crystal & space group & functional & nearest neighbours (Cu–Cu) [Å] & nearest neighbours (Cu–Zn) [Å] & nearest neighbours (Zn–Zn) [Å] & nearest neighbours (Y–Zn) [Å] \\
\hline
Zn₇Cu₅Y & Imm2 & r2SCAN & 2.44 & 2.48 & 2.59 & 2.97 \\